Q: What does PBEsol give for Al-doped, O-deficient tetragonal ZrO₂ (P42/nmc) with Al on 12.5% of cation sites and compensating vacancies on 3.12% of O sites (clamped to the polar phase's (111) plane at 0% biaxial strain, in its own lowest orientation, one quasi-random Zr28Al4O62 cell) (remark: not checked against measurements; the tetragonal cell is distorted, and is tetragonal only on average)?
A: The ⟨ε∞⟩ is 5.25.

Q: What does HSE06 give for K-substituted polar orthorhombic Hf₀.₅Zr₀.₅O₂ with K on 6.25% of cation sites and 4.69% of the O sites vacant to compensate it (stress-free, one quasi-random Hf15Zr15K2O61 cell) (remark: not checked against measurements; a more distorted form of the stress-free polar phase is lower)?
A: The ⟨ε∞⟩ is 4.39.

Task: estimate the r2SCAN+rVV10 result for Hf₀.₅Zr₀.₅O₂ in the tetragonal P42/nmc structure with Al replacing 6.25% of the cations and Cl replacing 3.12% of the anions (stress-free, one quasi-random Hf15Zr15Al2O62Cl2 cell) (remark: not checked against measurements; the tetragonal cell is distorted, and is tetragonal only on average; the cell is held, and may deform if free).
Answer: ⟨ε∞⟩ 4.82

Q: What does r2SCAN+rVV10 give for Ca/W co-doped tetragonal HfO₂ (P42/nmc) with 3.12% Ca and 3.12% W on the cation sites (stress-free, one quasi-random Hf30CaWO64 cell) (remark: not checked against measurements; the tetragonal cell is distorted, and is tetragonal only on average)?
A: The ⟨ε∞⟩ is 4.77.

Task: estimate the LDA result for Si/Ti co-doped tetragonal HfO₂ (P42/nmc) with 6.25% Si and 6.25% Ti on the cation sites (stress-free, one quasi-random Hf28Si2Ti2O64 cell) (remark: not checked against measurements; the tetragonal cell is distorted, and is tetragonal only on average; the cell is held, and may deform if free).
Answer: ⟨ε∞⟩ 5.21

Task: estimate the HSE06 result for La,Sc-codoped t-ZrO₂ (P42/nmc) with 6.25% La and 6.25% Sc on the cation sublattice and 3.12% of O sites vacant for charge compensation (stress-free, one quasi-random Zr28La2Sc2O62 cell) (remark: not checked against measurements; the tetragonal cell is distorted, and is tetragonal only on average; the cell is held, and may deform if free).
Answer: ⟨ε∞⟩ 4.63

Task: estimate the PBEsol result for Sr/Ta co-doped tetragonal Hf₀.₅Zr₀.₅O₂ (P42/nmc) with 3.12% Sr and 6.25% Ta on the cation sites (stress-free, one quasi-random Zr15Hf14Ta2SrO64 cell) (remark: not checked against measurements; the tetragonal cell is distorted, and is tetragonal only on average).
Answer: ⟨ε∞⟩ 5.40

Q: What does LDA give for La/V co-doped tetragonal HfO₂ (P42/nmc) with 6.25% La and 6.25% V on the cation sites (stress-free, one quasi-random Hf28La2V2O64 cell) (remark: not checked against measurements; the tetragonal cell is distorted, and is tetragonal only on average; the cell is held, and may deform if free)?
A: The ⟨ε∞⟩ is 5.34.

Q: What does HSE06 give for tetragonal (P42/nmc) HfO2 with Sc on 12.5% of the cation sites and Mo on 6.25% of the cation sites (stress-free, one quasi-random Hf26Sc4Mo2O64 cell) (remark: not checked against measurements; the tetragonal cell is distorted, and is tetragonal only on average)?
A: The ⟨ε∞⟩ is 4.52.

Task: estimate the r2SCAN+rVV10 result for tetragonal (P42/nmc) HfO2 with Sc on 6.25% of the cation sites and V on 6.25% of the cation sites (stress-free, one quasi-random Hf28Sc2V2O64 cell) (remark: not checked against measurements; the tetragonal cell is distorted, and is tetragonal only on average; the cell is held, and may deform if free).
Answer: ⟨ε∞⟩ 4.88

Q: What does r2SCAN give for monoclinic (P21/c) HfO2 with Tb on 6.25% of the cation sites and compensating vacancies on 1.56% of the O sites (stress-free, one quasi-random Hf30Tb2O63 cell) (remark: not checked against measurements)?
A: The ⟨ε∞⟩ is 4.48.

Q: What does LDA give for tetragonal (P42/nmc) ZrO2 with La on 9.38% of the cation sites and V on 9.38% of the cation sites (stress-free, one quasi-random Zr26La3V3O64 cell) (remark: not checked against measurements; the tetragonal cell is distorted, and is tetragonal only on average)?
A: The ⟨ε∞⟩ is 5.70.

Task: estimate the HSE06 result for polar orthorhombic ZrO₂ (Pca2₁) with C on 3.12% of anion sites, charge-compensated by vacancies on 3.12% of O sites (stress-free, Zr32C2O60 cell) (remark: not checked against measurements).
Answer: ⟨ε∞⟩ 4.92

Task: estimate the HSE06 result for Mg/Mo co-doped tetragonal ZrO₂ (P42/nmc) with 6.25% Mg and 6.25% Mo on the cation sites (stress-free, one quasi-random Zr28Mg2Mo2O64 cell) (remark: not checked against measurements; the tetragonal cell is distorted, and is tetragonal only on average; the cell is held, and may deform if free).
Answer: ⟨ε∞⟩ 4.68

Q: What does LDA give for Hf₀.₇₅Zr₀.₂₅O₂ (Pca2₁) doped with Si at 6.25% of the cation sublattice (stress-free, one quasi-random Hf23Zr7Si2O64 cell) (remark: not checked against measurements)?
A: The ⟨ε∞⟩ is 5.14.

Q: What does r2SCAN give for polar orthorhombic (Pca21) HfO₂ with La on 12.5% of the cation sites and Mo on 6.25% of the cation sites (stress-free, one quasi-random Hf26La4Mo2O64 cell) (remark: not checked against measurements)?
A: The ⟨ε∞⟩ is 4.85.